Computed values

With r²SCAN+U+rVV10 shifted to the HSE06 gap, we obtain for the thallium calcium titanium chloride TlCaTiCl₆ (C2/c) a refractive index at 589 nm for light polarized at 36° to a of 1.83, a principal refractive index at 589 nm (axis inclined 36° to c) of 1.85 and a n (E ∥ b, λ = 589 nm) of 1.85.